DFT results

crystal & symmetry & case & measured & functional & remark & result \\
\hline
Ir2Ru & Immm & - & - & LDA (VWN) & - & density of states within about 0.2 eV of the Fermi level 0.875 states/eV per atom; mean Fermi velocity 6.014 10⁵ m/s \\
SnPbSi & P-3m1 & - & - & MACE-MPA-0 (machine-learned potential) & - & bulk modulus 41 GPa \\
As2SSe2 & C2/m & - & - & rev-vdW-DF2 & - & highest zone-centre vibration of the computed cell 258.3 cm⁻¹ \\
LaHSe2 & P21/m & - & - & SevenNet-0 (machine-learned potential) & - & volume 25.0 Å³ per atom \\
TaIrCoAl & R3m & - & - & HISS & - & largest spin moment on one atom 1.854 μB \\
HgZn3SSe3 & Cm & - & - & hybrid DFT (HSE06) & - & lattice constant a 13.48 Å; lattice constant b 4.049 Å; lattice constant c 7.063 Å; density 5.823 g/cm³; mean distance to the nearest neighbour 2.439 Å; β of the conventional cell 100.0 ° \\
Ga2PAs & P3m1 & sheared by +1.12% between the [11-20] and [1-100] axes & GaP0.5As0.5 (alloy, F-43m): smallest direct gap 2.04 eV (polycrystal, 1e+17 carriers per cm³, 300 K, electroreflectance) & vdW-DF-C09 & - & theoretical smallest direct gap 0.765 eV \\
Sr2N2Cl & C2/c & - & - & DFT-PBEsol & without LO-TO splitting & highest zone-center phonon frequency 1292 cm⁻¹ \\
KAcPb2Se4 & I4/mmm & - & - & hybrid DFT (HSE06) & - & lattice constant a 6.277 Å; lattice constant c 12.65 Å; density 6.641 g/cm³; mean distance to the nearest neighbour 3.112 Å; mean distance from Pb to its 6 nearest neighbours 3.147 Å \\
Nb2Ag & I4/mcm & - & - & DFT-PBEsol & - & shear modulus (Hill average) 45.65 GPa; Young's modulus (Hill average) 125.9 GPa; elastic constant C11 214.2 GPa; elastic constant C12 166.6 GPa; elastic constant C13 136.5 GPa; elastic constant C33 255.8 GPa \\
RbK4AgO2Te & P4/mmm & - & - & DFT-PBEsol & - & elastic Debye temperature 201.3 K \\
Mg3Hf2 & R-3m & - & - & DFT (r2SCAN) & - & lowest optical phonon at the zone centre (negative if imaginary) 62.42 cm⁻¹ \\
Mg2AgGaTe4 & I-42m & - & - & DFT-PBEsol & - & lowest optical phonon at the zone centre (negative if imaginary) 36.45 cm⁻¹ \\
NiAs2 & C2/c & - & - & DFT (LDA) & - & elastic Debye temperature 361.1 K \\
MnCo5Sb & P4/mmm & - & - & MACE-MPA-0 (machine-learned potential) & - & elastic constant C44 64.34 GPa; Poisson's ratio (Hill average) 0.311; longitudinal speed of sound in a polycrystal 4.881 km/s; transverse speed of sound in a polycrystal 2.558 km/s; elastic Debye temperature 362.1 K \\
MgRuAs & P4/nmm & - & - & hybrid DFT (HSE06) & - & density of states within about 0.2 eV of the Fermi level 0.466 states/eV per atom \\
NaBe4As3 & R-3m & - & - & PET-MAD-S 1.6 (machine-learned potential) & - & elastic constant C44 36.33 GPa; Poisson's ratio (Hill average) 0.186; longitudinal speed of sound in a polycrystal 5.879 km/s; transverse speed of sound in a polycrystal 3.652 km/s; elastic Debye temperature 478.1 K \\
Hf2TaNbC4 & Cmmm & - & - & HSE12s+SOC & - & theoretical band gap 0.00 eV \\
BaMg2InGa & Fmm2 & - & - & DFT (r2SCAN) & - & density of states within about 0.4 eV of the Fermi level 0.516 states/eV per atom \\
CsNaZn2P2 & P-3m1 & - & - & vdW-DF & - & hole mass (harmonic mean over directions) 0.187 m_e \\
CuAgSe4O10 & P-1 & - & - & HSE06+D3(BJ) & - & theoretical band gap 1.77 eV \\
PdNi3Si4 & Amm2 & - & - & optPBE-vdW & - & formation energy -0.34 eV per atom \\
MnNb & Pm-3m & - & - & PET-OMAD-S (machine-learned potential) & - & volume 13.8 Å³ per atom \\
GeSi7 & Cmm2 & - & - & rev-vdW-DF2 & - & volume 21.8 Å³ per atom \\
LaAl3 & Pmmn & - & - & rev-vdW-DF2 & - & volume 22.2 Å³ per atom \\
Cd3SnSe4 & I-42m & uniaxially strained by +1% along [100] & - & hybrid DFT (HSE06) & - & theoretical band gap 1.58 eV \\
Sc2SnSe2S2 & Cm & - & - & PET-OMat-S (machine-learned potential) & - & bulk modulus 47 GPa \\
C5N4 & R3c & - & - & LC-ωPBE & - & theoretical band gap 13.70 eV \\
RuCo5 & Cmmm & - & - & DFT-PBEsol & - & lowest optical phonon at the zone centre (negative if imaginary) 166.4 cm⁻¹ \\
AgPt & P4/nmm & keeping the RuPt lattice & - & DFT-PBEsol & doubtful & Drude plasma energy (along c) 4.780 eV \\
Cd5HgS2Te4 & P3m1 & - & - & hybrid DFT (HSE06) & - & formation energy -0.56 eV per atom \\
Co3PtSi4 & R3 & keeping the Co3NiSi4 lattice & - & HSEsol & - & density of states within about 0.2 eV of the Fermi level 0.295 states/eV per atom \\